DFT results

compound & symmetry & system & method & remark & result \\
\hline
silicon carbodiimide nitride & Aea2 & Mn on the Si site & r²SCAN with HSE06 band edges & less sure for a partly filled d or f shell; the host's gap may be too narrow; this method missed its lab check & E(+/0) - E$_{VBM}$ 1.19 eV; E$_{CBM}$ - E(+/0) 4.58 eV; E(0/−) - E$_{VBM}$ 2.22 eV; E$_{CBM}$ - E(0/−) 3.55 eV; E(−/2−) - E$_{VBM}$ 3.39 eV; E$_{CBM}$ - E(−/2−) 2.38 eV \\
rutile germanium dioxide & - & Rh on the Ge site, lowest-energy configuration for each charge state & HSE06 & the supercell may bias an open shell's anisotropy; not checked against measurements & CTL (+1/0) referenced to the valence band edge, cell volume changed hydrostatically by -1.5% 0.687 eV; CTL (+1/0) referenced to the valence band edge, cell volume changed hydrostatically by +1.5% 0.699 eV; thermodynamic transition level ε(+1/0) relative to the valence band maximum under -2% biaxial strain in the (001) plane 0.677 eV; thermodynamic transition level ε(+1/0) relative to the valence band maximum under +2% biaxial strain in the (001) plane 0.762 eV; ε(+1/0) − E$_{VBM}$ under [100] uniaxial stress at -1% strain 0.693 eV; ε(+1/0) − E$_{VBM}$ under [100] uniaxial stress at +1% strain 0.704 eV \\
wurtzite AlN & P63mc & Mg on Al's site next to Ti on Al's site, charge +1, spin 1/2, about Cs symmetry, nucleus: N with 3 Al at 1.91 Å and 1 Mg at 2.21 Å, with the most spin & r²SCAN on HSE06 geometries & - & ¹⁴N NQCC 4.21 MHz; site spin magnetisation (Voronoi-cell integration) 0.538 electrons \\
monoclinic HfO2 & P21/c & S on O's site next to a vacancy of Hf, charge -1, spin 1/2, on the O site with 3 Hf at a mean 2.08 Å, about C1 symmetry, nucleus: S with 1 O at 1.61 Å and 2 Hf at 2.77 to 3.30 Å, part of the defect and with the most spin & r²SCAN on HSE06 geometries & this charge is never the stable one & C$_Q$(³³S) 45.3 MHz; site spin magnetisation (Voronoi-cell integration) 0.602 electrons \\
oxidative addition reaction RhH(CO)$_3$ + H$_2$S → RhH$_2$(SH)(CO)$_3$ in the gas phase & - & - & transition-state theory with Eckart tunneling on ωB97M-V//ωB97X-D3(BJ) & this method missed its lab check on rates; may be far slower at low pressure & log₁₀ reaction probability per collision (100 °C, high-pressure limit) -9.5; log₁₀ reaction probability per collision (200 °C, high-pressure limit) -8.4; log₁₀ reaction probability per collision (300 °C, high-pressure limit) -7.7; log₁₀ reaction probability per collision (400 °C, high-pressure limit) -7.1 \\
4H-silicon carbide & - & C-on-Si antisite defect paired with vanadium on the Si site, 4H polytype, charge +1, on the Si site with 4 C at 1.88 to 1.89 Å and the Si site with 4 C at 1.89 to 1.90 Å, atom: C with 4 C at 1.66 to 1.67 Å, part of the defect & r2SCAN & - & QTAIM atomic charge of C in the ground state 0.10 e \\
Ta(110) (clean surface) & - & N atom (in C6H18N3Ti; bonded to 2 C and Ti, and to Ta of the surface; one of 2 alike) of the adsorbed product of the step Ti(NMe2)4 → Ti(NMe2)3* + NMe2*, 0.81 nm⁻² coverage & RPBE ΔSCF on r²SCAN+rVV10 geometries & not checked against measurements; the product may have lower forms & N 1s binding energy shift with respect to N bound to 2 C and one Ti in gas-phase TDMAT (work function of the adsorbate-free surface added) 0.49 eV \\
β-Si$_3$N$_4$(0001) with 6.0 NH$_2$/nm² and 6.0 NH/nm² & - & band of the umbrella of CH3 bonded to C (2 modes per cell) at the reacting site after the step Ru(dmbd)(CO)3 → Ru(dmbd)(CO)2* + CO (dmbd = 2,3-dimethylbutadiene), 1.5 nm² per periodic cell & r²SCAN+rVV10 & such values missed their lab check in r2SCAN+rVV10; the product may have lower forms & min. harmonic freq. in the band 1391 cm^-1; highest harmonic normal-mode frequency within the band 1399 cm^-1 \\